Simulation summary

[PBEsol] La on Hf's site in a stack of amorphous HfO2 between TiN(001) electrodes with 5.2 more O per nm², interface 1, 2.9 Å from the electrode's outermost plane, site bonded to 1 N and 7 O, 8.6×10¹³ /cm² (remark: one site in one model; includes a wider rearrangement of the stack; only its sign was checked against measurements): shift of the metal/oxide barrier for electrons (positive toward higher effective work function) = -0.15 eV
[r2SCAN] an O vacancy in a stack of amorphous HfO2 between TaN(001) electrodes, 1.9 Å from the electrode's outer plane at interface 2, at a site bonded to 2 Hf + 1 Ta, 8.0×10¹³ per cm² (remark: one site in one model; the defect moves or rebonds away from this site; includes a wider rearrangement of the stack; another form of the defect shifts it differently; only its sign was checked against measurements): shift of the metal/oxide barrier for electrons (positive toward higher effective work function) = 0.22 eV
[LAK] O_i in an m-HfO2(001) stack with TaC(001) electrodes on both sides, d = 2.6 Å from the electrode's outermost plane, interface 1, 7.5×10¹³ cm^-2 (remark: one site in one model; the defect moves or rebonds away from this site; includes a wider rearrangement of the stack; only its sign was checked against measurements): shift of the metal/oxide barrier for electrons (positive toward higher effective work function) = 0.33 eV
[HSE06] interstitial N in a stack of orthorhombic Hf0.5Zr0.5O2 between TiN(111) electrodes, d = 1.4 Å from the electrode's outermost plane, interface 1, 6.3×10¹³ cm^-2 (remark: one site in one model; the oxide holds a little charge at the Fermi level; run without spin; only its sign was checked against measurements): shift of the metal/oxide barrier for electrons (positive toward higher effective work function) = 0.00 eV
[PBEsol] V_O defect in a stack of a-SiO2 sandwiched between Pt(111) electrodes, interface 1, 1.5 Å from the electrode's outermost plane, site bonded to 2 Pt and 1 Si, 9.9×10¹³ /cm² (remark: one site in one model; includes a wider rearrangement of the stack; only its sign was checked against measurements): shift of the metal/oxide barrier for electrons (positive toward higher effective work function) = 0.08 eV
[r2SCAN] interstitial H atom in a stack of amorphous HfO2 between two W(110) electrodes, with 6.2 excess O atoms per nm², d = 1.2 Å from the electrode's outermost plane, interface 1, 8.8×10¹³ cm^-2 (remark: one site in one model; only its sign was checked against measurements): shift of the metal/oxide barrier for electrons (positive toward higher effective work function) = 0.02 eV
[PBEsol] La on Al's site in a stack of amorphous Al2O3 between TiN(001) electrodes, 3.0 Å from the electrode's outer plane at interface 1, at a site bonded to 4 O, 8.6×10¹³ per cm² (remark: one site in one model; includes a wider rearrangement of the stack; only its sign was checked against measurements): shift of the metal/oxide barrier for electrons (positive toward higher effective work function) = 0.10 eV
[LAK] N vacancy in an a-Al2O3 stack contacted on both sides by TaN(001) electrodes, 4.4 Å deep in the electrode from interface 1, site with 6 Ta nearest neighbours, areal density 8.0×10¹³ cm⁻² (remark: one site in one model; includes a wider rearrangement of the stack; only its sign was checked against measurements): shift of the metal/oxide barrier for electrons (positive toward higher effective work function) = 0.05 eV
[LAK] interstitial H in a stack of orthorhombic Hf0.5Zr0.5O2 between W(001) electrodes with 6.0 more O per nm², d = 0.9 Å from the electrode's outermost plane, interface 2, 7.5×10¹³ cm^-2 (remark: one site in one model; only its sign was checked against measurements): shift of the metal/oxide barrier for electrons (positive toward higher effective work function) = 0.11 eV
[HSE06] C substituting for O in a TiN(001)/monoclinic ZrO2(010)/TiN(001) stack, 3.1 Å from the electrode's outer plane at interface 1, in the monoclinic ZrO2, at a site bonded to 1 Ti + 2 Zr, 9.2×10¹³ per cm² (remark: one site in one model; the defect moves or rebonds away from this site; includes a wider rearrangement of the stack; another form of the defect shifts it differently; only its sign was checked against measurements): shift of the metal/oxide barrier for electrons (positive toward higher effective work function) = 0.43 eV
[LAK] La_Al in the Mo(110)/a-Al2O3/Mo(110) stack with 6.2 excess O per nm², at interface 1, 2.4 Å from the electrode's outer plane, bonded to 5 O, 8.9×10¹³ per cm² (remark: one site in one model; only its sign was checked against measurements): shift of the metal/oxide barrier for electrons (positive toward higher effective work function) = 0.02 eV
[PBEsol] V_O defect in a stack of a-Al2O3 sandwiched between W(110) electrodes, interface 2, 1.3 Å from the electrode's outermost plane, site bonded to 1 Al and 3 W, 8.8×10¹³ /cm² (remark: one site in one model; only its sign was checked against measurements): shift of the metal/oxide barrier for electrons (positive toward higher effective work function) = -0.04 eV
[LAK] H_i in an m-HfO2(001) stack with Ti3AlC(001) electrodes on both sides, located in the electrode at a distance of 4.1 Å from interface #1, areal concentration 7.5×10¹³ cm⁻² (remark: one site in one model; only its sign was checked against measurements): shift of the metal/oxide barrier for electrons (positive toward higher effective work function) = 0.00 eV
[PBEsol] La on Si's site in a stack of amorphous SiO2 between W(110) electrodes with 1.8 more O per nm², 3.0 Å from the electrode's outer plane at interface 1, at a site bonded to 4 O, 8.8×10¹³ per cm² (remark: one site in one model; the defect moves or rebonds away from this site; includes another atom's leaving its site; only its sign was checked against measurements): shift of the metal/oxide barrier for electrons (positive toward higher effective work function) = -0.22 eV